Calculated properties

Calculations on bcc Co with rev-vdW-DF2 (remark: doubtful: the cell is unstable against strain in DFT) yield an elastic stiffness coefficient c11 of 185.4 GPa, an elastic stiffness coefficient c12 of 241.3 GPa and an elastic stiffness coefficient c44 of 141.4 GPa.
With PBE, we obtain for Ga₂Zr₃ (P4/mbm) (shear strain of +3% between the [100] and [001] directions) an average DOS within approximately ±0.2 eV of the Fermi level of 1.104 states/eV per atom.